DFT results

Formula	Symmetry	System	Theory	Remark	Smallest-magnitude principal value of the ¹³C hyperfine tensor [MHz]	Middle principal component of the carbon-13 HFC tensor (ordered by magnitude) [MHz]	Largest-magnitude principal value of the ¹³C hyperfine tensor [MHz]	Core polarisation term of the ¹³C isotropic HFCC [MHz]
C	Fd-3m	Pt on C's site, charge +1, spin 1/2, about C3v symmetry, nucleus: C with 4 C at 1.50 to 1.56 Å and 1 Pt at 2.52 Å, 1.5 Å from the atom with the most spin, mean of 3 alike	HSE06	-	-16.6	-19.3	-20.1	2.03
3C-CSi	-	Rh_Si center, 3C polytype, charge -1, spin 1, about Cs symmetry, nucleus: C with 4 Si at 1.88 to 1.90 Å, 4.76 Å from the atom with the most spin, mean of 4 alike, the higher in isotropic coupling's size of 2 such	HSE06	the ground state is unsure	6.63	6.64	7.98	-0.18